Simulation summary

compound; case; functional; remark; maximum potential energy along the trajectory relative to the perfect crystal [eV]
Si₃N₄; struck N lattice atom, β-Si3N4 structure, off the threefold axes, bonded to 3 Si, 182-atom cell at 0 K, kicked along [-0.03 -0.1 0.13 1], 60° from pointing at a bonded neighbour, on a line that passes 0.3 Å from the Si atom 3.4 Å ahead, one trajectory after a recoil of 56.3 eV; PBEsol on r2SCAN geometries; not checked against measurements; 39.12